DFT results

Compound, Symmetry, System, Theory, Remark, Isotropic component of the aluminum-27 hyperfine interaction [MHz], ²⁷Al dipolar hyperfine coupling b (A∥ = a_iso + 2b) [MHz]
wurtzite AlN, P63mc, "Si on Al's site next to a vacancy of Al, charge +1, spin 3/2, about C1 symmetry, nucleus: Al with 4 N at 1.87 to 1.89 Å, 1.87 Å from the atom with the most spin", PBEsol on HSE06 geometries, the ground state is unsure; the isotropic part lacks core polarization, -8.35, 0.36
sapphire (alumina), -, "Mo interstitial, charge +2, spin 1, about S6 symmetry, nucleus: Al with 6 O at 1.81 to 2.03 Å, 2.88 Å from the atom with the most spin, mean of 6 alike", PBEsol on HSE06 geometries, the isotropic part lacks core polarization, 5.53, 0.75